Calculations on the (100) face of β-KBH₄ (film thickness 11.6 Å) with SG4 yield an E_vac − E_VBM of 6.28 eV. Calculations on a sheet of YTeBr (Pmmn) (1 layer) with r2SCAN+rVV10 yield an E_vac − E_VBM of 5.74 eV. Calculations on the (100) face of Pd₁₃Ni₂ (P1̄) (film thickness 9.3 Å) with PBEsol yield an electron work function of 5.02 eV. With PBEsol, we obtain for P substituting for N (site 2 of 4) in ZrTi2N3 (P-3m1) (1 in 24) a near-Fermi-level density of states (DOS, window half-width ≈ 0.4 eV) of 0.378 states/eV per atom. Calculations on a neutral Pt vacancy (site 3 of 3) in Y2Pt4NiAl3 (P-4m2) (30-atom cell) with r2SCAN yield an average nearest-neighbor outward relaxation at the defect site of -0.284 angstrom and a largest host-atom relaxation distance of 0.658 angstrom. With LDA, we obtain for InGa₂PAs₂ (P3m1) a calculated occupied-unoccupied gap of 0.000 eV. Calculations on a neutral S vacancy defect (site 2 of 4) in Pt₂S₂SeTe (Cm) (36-atom supercell) with vdW-DF2 yield a near-Fermi-level density of states (DOS, window half-width ≈ 0.4 eV) of 0.276 states/eV per atom. Calculations on Sn2Se3 (R-3c) with PET-MAD-S 1.6 (machine-learned potential) yield a formation enthalpy of -0.32 eV/atom. With LDA, we obtain for the (001) face of AuAl₈ (I4/mmm) (film thickness 4.0 Å) an electron work function of 4.48 eV. With r2SCAN, we obtain for Zn replacing Ni in Nb₂PtNi (P4/mmm) (1/8 substitution) a ΔE_sub of 0.09 eV. Calculations on the (100) face of ordered Hg₀.₅Zn₀.₅Te (Pmn2₁) (film thickness 4.4 Å) with r2SCAN+rVV10 yield a calculated bandgap of 1.93 eV. With HSE06, we obtain for Hg replacing Zn in MgCdZn₂S₄ (I4̄2m) (1/8 substitution) a calculated max. energy gap near EF of 2.924 eV and a calculated occupied-unoccupied gap of 2.924 eV. Calculations on a (110)-oriented film of PdCd (roughly 11 Å in thickness, outermost Cd sites occupied by Ag) with PBEsol yield an electron work function of 4.86 eV. Calculations on ordered RhGa₀.₂₅Al₀.₇₅ (P4/mmm) with r2SCAN yield a length of lattice vector a of 4.222 angstrom, a unit-cell parameter c of 5.961 angstrom, a mass per unit volume of 8.788 g/cm^3, an average nearest-neighbor distance ⟨dNN⟩ of 2.583 angstrom and an average distance from Ga to its 8 nearest neighbors of 2.587 angstrom. Calculations on a (010)-oriented film of Ca₂PbSnO₆ (film thickness ~12 Å, plane indexed on the ordered lattice, S replacing the outermost O atoms) with HSE12 yield a calculated minimum direct band gap of 2.321 eV. Calculations on La₃LuW₆O₂₄ (P1) with r2SCAN yield an average distance from Lu to its 8 nearest neighbors of 2.367 angstrom.